DFT results

At the r2SCAN+U level, CeF6Rb3 (space group P21/c, No. 14) shows a nearest neighbours (Ce–F) of 2.30 Å and a nearest neighbours (Rb–F) of 2.72 Å.
At the r2SCAN level, Fe3Mn (space group Pmm2, No. 25) shows a site moments (Mn) of 3.55 μB.